DFT results

Q: What does r²SCAN+rVV10 give for PdCr3Te8 (R-3m)?
A: The ρ × λ (worst axis) is 52.5 ×10⁻¹⁶ Ω m² and the transport spin polarization is 0.0 %.

Q: What does r2SCAN give for Sc4Cu3Au (Pmmm)?
A: The ρ × λ (worst axis) is 12.7 ×10⁻¹⁶ Ω m².

Task: estimate the r2SCAN result for Au$_7$Pt$_3$ (C2/m, monoclinic).
Answer: ρ × λ (worst axis) 13.5 ×10⁻¹⁶ Ω m²

Q: What does r2SCAN give for PdHfGe (P2$_1$/m, monoclinic)?
A: The ρ × λ (worst axis) is 80.7 ×10⁻¹⁶ Ω m².

Q: What does r2SCAN give for SnCe$_2$O$_2$ (I4/mmm, tetragonal)?
A: The ρ × λ (worst axis) is 273 ×10⁻¹⁶ Ω m².

Q: What does r2SCAN give for Sn$_2$Pd$_4$Ti$_3$ (P$\bar{3}$m1, trigonal)?
A: The ρ × λ (worst axis) is 42.9 ×10⁻¹⁶ Ω m² and the transport spin polarization is 41 %.

Task: estimate the r2SCAN result for InAg$_{15}$Mg$_4$ (P4/mmm, tetragonal).
Answer: ρ × λ (worst axis) 11.7 ×10⁻¹⁶ Ω m²

Q: What does r2SCAN give for Ga$_2$CaSi$_2$ (P$\bar{3}$m1, trigonal)?
A: The ρ × λ (worst axis) is 56.6 ×10⁻¹⁶ Ω m².

Task: estimate the r2SCAN result for MgAgZn3 (P21/m).
Answer: ρ × λ (worst axis) 15.7 ×10⁻¹⁶ Ω m²

Task: estimate the r2SCAN result for Ga$_2$NbZr$_2$ (P4/mbm, tetragonal).
Answer: ρ × λ (worst axis) 19.4 ×10⁻¹⁶ Ω m²

Q: What does r2SCAN give for Ca2CuAs2 (C2/m)?
A: The ρ × λ (worst axis) is 433 ×10⁻¹⁶ Ω m².

Task: estimate the r2SCAN result for TaNbBeB (Amm2).
Answer: ρ × λ (worst axis) 17.5 ×10⁻¹⁶ Ω m²

Task: estimate the r²SCAN+rVV10 result for Ba2PdAl (R3m).
Answer: ρ × λ (worst axis) 50.5 ×10⁻¹⁶ Ω m² and transport spin polarization -25 %

Task: estimate the r2SCAN result for Sc$_8$AsP$_3$Se$_4$ (R$\bar{3}$m, rhombohedral).
Answer: ρ × λ (worst axis) 26.6 ×10⁻¹⁶ Ω m²

Task: estimate the r2SCAN result for CePdZn (P-62m).
Answer: ρ × λ (worst axis) 29.4 ×10⁻¹⁶ Ω m²

Q: What does r2SCAN give for InZn$_2$Hf$_2$ (Cmmm, orthorhombic)?
A: The ρ × λ (worst axis) is 21.7 ×10⁻¹⁶ Ω m².